Simulation summary

formula; case; theory; remark; ΔH_rxn(298 K) [eV]
the reaction Rh(EtCp)(chd)(g) + 13/2 O3(g) → Rh(s) + C6H6(g) + 7 CO2(g) + 11/2 H2O(g); chd: 1,3-cyclohexadiene; CCSD(T) with measured sublimation enthalpies; -; -53.25
the reaction 7/2 Ti(N(CH3)2)2Cl2(g) + 1/2 Si2Cl6(g) → TiSi(s) + 5/2 TiCl4(g) + 7 CH3NCH2(g) + 7/2 H2(g); -; ωB97M(2) with measured sublimation enthalpies and rev-vdW-DF2's formation energy of the solid; the same calculation in ωB97M-V missed its lab check; 9.49
reaction Ir(CH2CHCH2)(CO)3(g) + 19/2 O3(g) → Ir(s) + 6 CO2(g) + 2 H2(g) + 19/2 O2(g) + 1/2 H2O(g); -; ωB97M-V with measured sublimation enthalpies; this method missed its lab check; -39.44
reaction Cu(hfac)(cod)(g) + 1/2 chd(g) → Cu(s) + Hhfac(g) + cod(g) + 1/2 C6H6(g); Hhfac: hexafluoroacetylacetone (enol), chd: 1,3-cyclohexadiene, cod: 1,5-cyclooctadiene, hfac: hexafluoroacetylacetonate; ωB97M(2) with measured sublimation enthalpies; the same calculation in ωB97M-V missed its lab check; 0.33
reaction ScCp3(g) + SiH4(g) → ScSi(s) + 3 CpH(g) + 1/2 H2(g); -; ωB97M-V with measured sublimation enthalpies and rev-vdW-DF2's formation energy of the solid; this method missed its lab check; 1.44
the reaction Mo((CH3)3CN)2(N(CH3)2)2(g) + 5 SiHCl3(g) → MoSi2(s) + 3 SiCl4(g) + 2 CH3C(CH2)CH3(g) + 4 HCN(g) + 6 H2(g) + 3 HCl(g); -; ωB97M(2) with measured sublimation enthalpies and rev-vdW-DF2's formation energy of the solid; the same calculation in ωB97M-V missed its lab check; 7.24
reaction Mo(N(CH3)2)4(g) + 4 NH3(g) → Mo(s) + 8 HCN(g) + 14 H2(g); -; ωB97M-V with measured sublimation enthalpies; this method missed its lab check; 12.46